crystal  space group  system  method  remark  result
amorphous Si₃N₄ bearing fluorine and NH in a rearranged geometry  -  one impact of a neutral 25 eV Ar atom, incident along the normal, on a line that passes 0.33 Å from H 1.0 Å below the top and 0.78 Å from N 1.8 Å below the top, slab at 0 K  r2SCAN molecular dynamics  not checked against measurements; the total energy wasn't well conserved; one trajectory, not a mean; a learned potential made the glass  kinetic energy of the scattered Ar 1.61 eV; Ar energy retention on reflection 6.4 %
transition state in the aqueous cleavage of the Ta-N bond of TaO(OH)2-NHTaO(OH)2 (a cluster model of the oxidised surface of a nitride of Ta) by OH⁻  -  3 further explicit waters, etchant at 1 mol/L, hydrolysis; at this point: Ta-N breaks  ωB97M-V/SMD//B3LYP-D4  -  Wiberg bond index of the Ta–N bond to the leaving group 0.05; IAO atomic charge at the Ta centre 1.89 e; IAO partial charge of the leaving nitrogen atom -0.93 e
an O vacancy in amorphous InGaZnO4 (cooled at 3 K/ps)  -  168-atom sample no. 3, Fermi level at the conduction band minimum, against ½O2  HSE06 (relaxed in HSE06)  a learned potential made the glass; not checked against measurements  E_form,min + E_mig (long-range), charge +2 3.57 eV
dissociative electron attachment to gas-phase AlH₃(OH₂) giving AlH₂(OH₂)⁻ (a weakly bound complex of fragments) + H  -  -  B2GP-PLYP-D3(BJ)//ωB97X-D3(BJ)  not checked against measurements  thermochemical threshold at 0 K 2.84 eV
hydrogenated amorphous silicon nitride (SiN:H) with 20% H (modelled as Si44N62H26)  -  one CH4 molecule, at one cell's lowest site, centred 2.1 Å from the nearest atom of the undisturbed glass, closest contact H to H 1.76 Å, at rest  r2SCAN+rVV10  the glass is a bond-switching model  harmonic wavenumber ν̃ of the 13th highest guest mode in a rigid glass matrix 240 cm⁻¹; harmonic wavenumber ν̃ of the 14th highest guest mode in a rigid glass matrix 190 cm⁻¹; harmonic wavenumber ν̃ of the 15th highest guest mode in a rigid glass matrix 140 cm⁻¹
amorphous 1:3:2 indium-gallium-zinc oxide  -  O atom (bonded to 2 Ga and 1 Zn; 3.98 Å from the defect) at an O vacancy holding two H (charge +2; as one H on metal and a hydroxyl; the missing O was bonded to 2 In, 1 Ga and 1 Zn; nearest metals Ga at 1.7 Å, In at 2.2 Å, Zn at 2.6 Å, In at 2.7 Å and Ga at 3.7 Å)  LAK on r2SCAN geometries  such values missed their lab check; a learned potential made the glass  C_Q(¹⁷O) 4.25 MHz
Si4O5N2 on Si(001)  -  Si dangling bond (backed by three Si, a centre of the Pb family) near the interface, 0.9 Å into the Si from interface 1  HSE06  one site in one model  total spin magnetization in charge state 0 1 Bohr magnetons; shortest bond length of the Si atom, to Si, charge state 0 2.292 angstrom; IAO-based partial atomic charge on Si at total charge 0 -0.13 e; peak single-atom spin from Hirshfeld population analysis, on Si, in the 0 charge state 0.58 Bohr magnetons
clean Si(100) surface with the p(2×2) buckled-dimer reconstruction  -  one impact of a neutral 15 eV Ar atom, incident along the normal, on a line that passes 1.79 Å from Si at the top and 0.84 Å from Si 1.4 Å below the top, slab at 0 K, at the moment of the greatest force on the projectile  RPBE on r2SCAN geometries  not checked against measurements; one trajectory, not a mean  relative potential energy (reference: substrate at rest, projectile far from the surface) 6.13 eV
Si-Si scission by F⁻(aq) (Si model cluster: Si(OH)₃-SiH₃)  -  1 further explicit water, etchant at 1 mol/L, associative path  ωB97M-V/SMD//B3LYP-D4  this method missed its lab check; the change with temperature is unreliable; with so few waters the separated reactants lie too high, so the etchant seems too reactive  activation free energy at 80 °C (largest rise from the reactants or any earlier minimum) 16.4 kJ/mol; log10 of the pseudo-first-order Eyring rate constant per bond in s⁻¹ at 80 °C and 1 mol/L etchant 10.4
cubic InP  F4̄3m  twin lamella three spacings thick on (111), both faces together, repeated every 51 Å  TASK on r2SCAN geometries  not checked against measurements; a shift away from the gap comes only from the repetition  calculated band-gap shrinkage -0.007 eV; valence-band offset relative to the perfect crystal (positive when the edge is higher) 0.007 eV; E_CBM − E_CBM(perfect crystal) 0.014 eV
hydroxylated alpha-Al₂O₃ (0001) carrying 15.3 × 10¹⁴ bridging OH/cm²  -  band of the skeletal bend at Al bonded to six O (mixed with the Hf-O stretch of O bonded to two Al and Hf; Al-O stretch of O bonded to two Al and Hf; one mode per cell) at the reacting site before the step O-H* + O-HfCl3* → (O)2HfCl2* + HCl (earlier: HfCl4 binds at O-H and loses Cl as HCl), 1.4 nm² cell  r2SCAN+rVV10  -  relative weight of the specified vibration in the band 32 %
amorphous In-Ga-Zn oxide (In:Ga:Zn = 5:1:6)  -  In atom (with a share of the trapped electrons; neighbours O at 2.08, 2.16 and 2.19 Å; H at 2.24 Å; nearest metal Zn at 2.56 Å; 1.97 Å from the defect) at an O vacancy holding one H (charge -1; as H on metal; the missing O was bonded to 2 In and 2 Zn; nearest metals Zn at 1.8 Å, In at 2.0 Å, Zn at 2.3 Å, In at 2.7 Å and In at 3.7 Å)  LAK ΔSCF on r2SCAN geometries  not checked against measurements; a learned potential made the glass; it may ionize in a larger cell; metals trap two of the electrons, and in HSE06 such forms are almost never as stable as charge +1; without the cell's charged background, about 0.2 eV higher per unit of positive charge  XPS chemical shift ΔE_b of the In 3d level relative to its mean in the defect-free film -0.77 eV
the aqueous cleavage of the Ge-H bond of GeF3-H by F⁻  -  3 further explicit waters, etchant at 1 mol/L, associative path  DLPNO-CCSD(T)/CBS//B3LYP-D4 plus ωB97M-V/SMD solvation  this method missed its lab check; ωB97M-V's barriers for Ge and SiGe are far above those from measured etch rates  effective activation Gibbs energy at 25 °C (maximum rise above the lowest preceding minimum, reactants and off-path minima included) 104.2 kJ/mol; log10 of the pseudo-first-order Eyring rate constant per bond in s⁻¹ at 25 °C and 1 mol/L etchant -5.5
clean Ru(0001) surface  -  C atom (bonded to 3 H and Si; one of 3 alike) of intact adsorbed trimethyl(pyrrolidino)silane, coverage 0.99 per nm²  r2SCAN on r2SCAN+rVV10 geometries  -  Bader atomic charge q(C) in the electronic ground state -0.64 e; peak-to-peak variation of the initial-state carbon 1s shift among like atoms 0.13 eV
silanol-terminated α-quartz SiO₂(0001) slab (geminal SiOH: 9.7 nm⁻²)  -  surface O atom (bonded to H, and to C of the adsorbate; donating an H bond to O; 1.0 Å above the adsorbate-free surface's top heavy atom) beside reacted HCHO (turned into CH3O2 (with OH from the slab, on Si)), coverage 0.70 per nm²  r2SCAN+rVV10  other products may be lower  length of the O–H bond 0.98 angstrom; O–C bond length to the adsorbate 1.38 angstrom; r(H···O) as hydrogen-bond donor 1.81 angstrom
an isolated pair of neutral Rh atoms  -  lowest electronic state found, relative to the separate atoms  scalar-relativistic MP2  not checked against measurements  potential energy of interaction with the atoms 1 Å apart 190.9 eV; potential energy of interaction with the atoms 1.1 Å apart 114.7 eV; potential energy of interaction with the atoms 1.2 Å apart 68.81 eV; potential energy of interaction with the atoms 1.3 Å apart 40.51 eV; potential energy of interaction with the atoms 1.4 Å apart 22.88 eV